1. Fe3Co3Ga2C [P4mm, No. 99], -0.5% (001) biaxial strain: PET-OMat-S (machine-learned potential) E_strain 0.430 meV atom⁻¹, mean in-plane normal stress in the tension-positive convention -1.231 GPa
2. ZrV2 [Fd-3m], on the lattice of ZrFe2: SevenNet-0 (machine-learned potential) longitudinal sound velocity vl (polycrystalline) 5.812 km/s, speed of sound (shear waves, polycrystal) 1.579 km/s, Debye temperature ΘD from the average sound velocity 219.4 K; vs measured: unstrained ZrV2 (Laves phase, Fd-3m): Debye temperature 219 K (calorimetric)
3. hafnium mononitride [P63/mmc, No. 194], +2.4% [0001] uniaxial strain: DFT (PBEsol) DOS near EF (about ±0.2 eV) 0.278 states/eV per atom, E_strain 10.36 meV atom⁻¹, longitudinal stress in uniaxial tension (+) or compression (−) 11.91 GPa
4. CoNi6Cu [P4/mmm, No. 123]: MACE-MPA-0 (machine-learned potential) (remark: without LO-TO splitting) ω_max(Γ) 267 cm-1
5. ordered In1.5Ga0.5O3 [R3, No. 146], +1.2% (11-20) biaxial strain: DFT (PBEsol) E_strain 2.642 meV atom⁻¹, mean in-plane normal stress in the tension-positive convention 2.949 GPa
6. TiNiSi4 [R-3m, No. 166]: DFT (PBEsol) lattice constant a 3.642 angstrom, unit-cell parameter c 22.63 angstrom, ρ_calc 4.194 g cm⁻³, nearest-neighbor distance averaged over all atoms 2.352 angstrom, shortest Ti–neighbor distance in the first coordination shell 2.577 angstrom, distance from titanium to the furthest atom in its first coordination sphere 2.737 angstrom
7. AlNbSe2Te2 [P-6m2]: rev-vdW-DF2 formation energy per atom -0.4 eV/atom
8. CsTaS3 [P63mc, No. 186], -2% (0001) biaxial strain: DFT (r2SCAN) average volume per atom 28 Å^3/atom
9. Fe3Co2Cu7 [P-4m2, No. 115], external pressure of 8 GPa: DFT (PBEsol) change in cell volume -3.899 %
10. TaNbCN [P-6, No. 174], -0.75% (11-20) biaxial strain: DFT (PBE) ε⊥ (normal to the (11-20) plane) 0.603 %
11. CaMg9Co2 [P6/mmm, No. 191]: DFT (PBEsol) DOS near EF (about ±0.4 eV) 0.712 states/eV per atom
12. bct elemental tin [I4/mmm, No. 139], initialized in the I4/mmm phase: DFT (PBE) DOS near EF (about ±0.2 eV) 0.549 states/eV per atom, relative energy ΔE (β-Sn structure = 0) 18.52 meV atom⁻¹
13. ZrTi6PtSi8 [Pm, No. 6]: DFT (r2SCAN) lattice constant a 5.020 angstrom, b-axis lattice constant 3.683 angstrom, unit-cell parameter c 13.11 angstrom, ρ_calc 5.467 g cm⁻³, nearest-neighbor distance averaged over all atoms 2.490 angstrom, cell angle beta (conventional cell) 90.94 degrees
14. Sn3N4 [I-43d]: DFT (PBE) calculated minimum direct band gap 0.237 eV; vs measured: Sn3N4 (γ, spinel, Fd-3m): band gap 1.6 eV (direct, approximate)
15. ordered Al0.5Ga0.5Sb [P3m1, No. 156]: DFT (PBEsol) lowest optical phonon frequency at Γ (imaginary shown as negative) 40.64 cm-1
16. Ga3PAs2 [Cm], -1.2% uniaxial strain along [001]: GLLB-SC calculated band gap 1.3 eV
17. ordered Ga0.8Al0.2P0.2As0.8 [R3m, No. 160], +2% (0001) biaxial strain: SevenNet-0+D3(BJ) (machine-learned potential) average volume per atom 23 Å^3/atom
18. ordered KTa0.5Nb0.5O3 [Amm2, No. 38]: PET-MAD-S 1.6 (machine-learned potential) average volume per atom 13 Å^3/atom
19. La2LuAlO6 [R-3, No. 148], -1.5% (0001) biaxial strain: PET-OMat-S (machine-learned potential) E_strain 5.761 meV atom⁻¹, mean in-plane normal stress in the tension-positive convention -4.728 GPa
20. InSb3Te6, isolated sheet: WC (remark: doubtful) conduction band minimum below the vacuum level 4.7 eV
21. ordered W0.5Mo0.5O2 [P21/c, No. 14]: DFT (PBE) mean Mo-site bond distance (CN = 6) 2.041 angstrom
22. yttrium palladium bismuthide [F-43m, No. 216], using the YNiBi cell parameters: MACE-MPA-0 (machine-learned potential) bulk elastic modulus 144 GPa
23. 2H-zinc(II) sulfide: GW (G0W0@PBE) calculated band gap 3.4 eV; vs measured: band gap 3.91 eV (2H, 2 K, gap at Gamma)
24. HfTi2N3 [P-3m1, No. 164]: optB88-vdW average volume per atom 10 Å^3/atom
25. Pd2GeSi2 [I4/mmm, No. 139]: DFT (PBE) DOS near EF (about ±0.2 eV) 0.308 states/eV per atom
26. PtCoGeSi [Pmc21, No. 26]: SevenNet-0 (machine-learned potential) average volume per atom 14 Å^3/atom
27. Pd2Ni7Sn3 [P3m1, No. 156]: PET-OMat-S (machine-learned potential) lowest optical phonon frequency at Γ (imaginary shown as negative) 35.30 cm-1
28. Al6PAs2Sb3 [P3m1]: PET-OMat-S (machine-learned potential) arithmetic mean of the Voigt and Reuss shear moduli 32.26 GPa, Young's modulus (Voigt–Reuss–Hill average) 81.47 GPa, elastic stiffness constant C11 102.8 GPa, elastic stiffness constant C12 34.65 GPa, elastic stiffness constant C13 30.52 GPa, elastic stiffness constant C33 118.3 GPa
29. CoNiCu [P3m1, No. 156], +0.75% (10-10) biaxial strain: DFT (LDA) unit-cell parameter c 6.071 angstrom, ρ_calc 9.639 g cm⁻³, nearest-neighbor distance averaged over all atoms 2.411 angstrom, shortest Ni–neighbor distance in the first coordination shell 2.402 angstrom, distance from nickel to the furthest atom in its first coordination sphere 2.496 angstrom, ε⊥ (normal to the (10-10) plane) -0.605 %
30. ordered Na3OBr0.5I0.5 [P4/mmm, No. 123]: SevenNet-0 (machine-learned potential) elastic stiffness constant C44 21.29 GPa
31. ordered Mg0.5Zn0.5O [P3m1, No. 156], +1% (0001) biaxial strain: HSE06@PBE calculated band gap 3.4 eV; vs measured: Mg0.5Zn0.5O (alloy): band gap 4.5 eV (film)
32. BiNbCl8 [C2/m, No. 12]: PET-OMat-S+D3(BJ) (machine-learned potential) formation energy per atom -1.3 eV/atom